Computed values

Y$_5$Al$_4$ (space group C2/m, #12), (001) surface plane, Al termination above Y by r²SCAN -> work function 3.4 eV
Ba$_2$Fe$_2$N$_3$ (space group Cmce, #64), (100) surface plane, half a plane of Ba termination above Fe$_2$N$_3$ by r²SCAN -> work function 1.7 eV